With PBEsol, we obtain for LaYMo2N6 (Amm2) (remark: doubtful) a mean electronic dielectric constant ε∞ of 9.777 and a static refractive index n(0) averaged over directions of 3.127.
Calculations on InGaSTe2 (Cc) ((001)-plane biaxial strain: -1.5%, cell clamped out of plane) with PBEsol (remark: doubtful) yield a mean electronic dielectric constant ε∞ of 9.322 and a static refractive index n(0) averaged over directions of 3.053.